DFT results

## ZrPtSSe3, In substituting for Zr in a sheet, 1 in 6
BLYP results
remark: doubtful
work function Φ: 5.40 eV

## FeCo3Pd2 intermetallic [P-3m1]
GGA-PBEsol results
K0: 211 GPa